Q: What does HSE06+BSE give for CaAt2 (P-3m1) (+3% biaxial strain in the (0001) plane)?
A: The 589 nm refractive index with excitonic contributions included is 2.345.

Task: estimate the MACE-MPA-0 (machine-learned potential) result for cubic RuPtPdCu (F-43m, cubic) (remark: without LO-TO splitting).
Answer: highest optical phonon frequency at Γ 154 cm^-1

Q: What does revTPSS give for cubic NbAu2 (Fd-3m, cubic)?
A: The calculated energy gap is 0.00 eV.

Q: What does DFT (PBEsol) give for hexagonal ZrIrSb (P-62m, hexagonal)?
A: The incompressibility is 170 GPa.